ClLuO₄Sb₂ (No. 123), under biaxial strain of +2.4% in the (100) plane, other dimensions fixed by HSE06 hybrid DFT -> calculated direct gap Eg,dir 2.516 eV
Nb₂Os (No. 164) by MACE-MPA-0 (machine-learned potential) (remark: without LO-TO splitting) -> maximum zone-center phonon frequency (no LO-TO splitting) 249 cm⁻¹
Zn5S2Se3 (Imm2), +2.4% uniaxial strain along [010], other dimensions held by r2SCAN meta-GGA -> static dielectric constant κ 9.5
chalcopyrite copper aluminum disulfide, uniaxial strain ∥ [001]: +2% by mBEEF -> energy relative to the unstrained structure 1.288 meV per atom, σ_uniaxial (tensile > 0) 1.100 GPa
Pd₅SbY (No. 123) by optB88-vdW (remark: doubtful: it includes the strain energy of another functional's geometry) -> heat of formation -0.59 eV atom⁻¹
Be₄Cd₂S₅Se (No. 160) by HSE06 hybrid DFT -> calculated bandgap 2.93 eV
InPPt₅ (No. 123) by rSCAN (remark: doubtful: it includes the strain energy of another functional's geometry) -> heat of formation -0.50 eV atom⁻¹
LaCdO2Br (I4mm) by DFT (PBEsol) -> largest normal-mode wavenumber at the simulation cell's Brillouin-zone center 547.3 cm⁻¹
F₁₀HgIn₂Mg (No. 2) by DFT-LDA (remark: doubtful) -> harmonic mean of the directional hole effective masses 5.106 m0
SrCa2S3 (P-3m1) by PET-OMat-S+D3(BJ) (machine-learned potential) -> C44 48.41 GPa, Hill-averaged Poisson ratio 0.227, polycrystalline longitudinal elastic wave velocity vl 5.983 km s⁻¹, transverse wave speed cT in a polycrystalline solid 3.557 km s⁻¹, θD from the mean sound velocity 407.4 K
C₄NbTi₃ (No. 166) by SevenNet-0 (machine-learned potential) -> C44 166.2 GPa, Hill-averaged Poisson ratio 0.276, polycrystalline longitudinal elastic wave velocity vl 9.031 km s⁻¹, transverse wave speed cT in a polycrystalline solid 5.021 km s⁻¹, θD from the mean sound velocity 759.9 K
CoNi₂P₆Si₃ (No. 5) by HSE06 hybrid DFT -> heat of formation -0.20 eV atom⁻¹
AuCu₃Hg₄ (No. 123) by r2SCAN meta-GGA -> D_calc 14.42 g cm⁻³, mean NN distance 2.801 Å, lattice parameter a 4.328 Å, c-axis length 7.316 Å, ⟨dNN⟩ (Hg site, 12-fold coordination) 2.910 Å
Hf₂S₄Se₂Ti (No. 164) by r2SCAN+rVV10 -> heat of formation -1.64 eV atom⁻¹
Al₃Mn₄Si (No. 123) by PBEsol+SOC -> electronic density of states near the Fermi level (within about 0.2 eV) 0.839 states/eV per atom, largest on-site spin moment 1.920 μB, largest orbital moment magnitude on any atom 0.044 μB
NaCl-type tin selenide, +2.4% strain along the [110] axis, no transverse cell relaxation by DFT (PBEsol) (remark: doubtful; without LO-TO splitting) -> maximum zone-center phonon frequency (no LO-TO splitting) 30 cm⁻¹